Calculated properties

beta-Ga2O3, (N_{O} + S_{O}) complex, charge 0, spin 1/2, on the O site with 3 Ga at a mean 1.91 Å and the O site with 3 Ga at a mean 1.87 Å, about C1 symmetry, nucleus: Ga with 1 N at 1.94 Å and 5 O at 1.95 to 2.14 Å, 1.94 Å from the atom with the most spin by PBEsol on HSE06 geometries (remark: this charge is never the stable one; the isotropic part lacks core polarization) => ⁶⁹Ga isotropic hyperfine coupling -102 MHz, Ga-69 dipolar hyperfine constant A_dip (A∥ = A_iso + 2A_dip) 1.46 MHz
wurtzite GaN in P63mc, Fe on Ga's site next to interstitial Be, charge +2, spin 5/2, about Cs symmetry, nucleus: Ga with 4 N at 1.94 to 1.96 Å, 3.19 Å from the atom with the most spin, mean of 2 alike by DD-PBE0 on HSE06 geometries (remark: the isotropic part lacks core polarization) => ⁶⁹Ga isotropic hyperfine coupling 7.00 MHz, Ga-69 dipolar hyperfine constant A_dip (A∥ = A_iso + 2A_dip) 1.18 MHz